First-principles data

Q: What does r2SCAN give for a silicon-on-germanium substitution (next to 3 Ag and 6 Y) in YAgGe (P31m, no. 157) (1 in 9) (remark: doubtful: it includes the strain energy of another functional's geometry)?
A: The substitution energy E_sub is 0.23 eV.

Task: estimate the PET-OMAD-S (machine-learned potential) result for a nitrogen-on-sulfur substitution in TaWS2Se2 (P-6m2, no. 187) (1 in 8) (remark: doubtful: it includes the strain energy of another functional's geometry).
Answer: substitution energy E_sub 1.60 eV

Q: What does r2SCAN+D4 give for As substituting for Te in Be4Te3Se (P-43m) (1 in 12) (remark: doubtful: it includes the strain energy of another functional's geometry)?
A: The substitution energy E_sub is 1.23 eV.

Q: What does r2SCAN give for a scandium-on-zirconium substitution in Zr3CN (R-3, no. 148) (1 in 18)?
A: The substitution energy E_sub is 0.25 eV.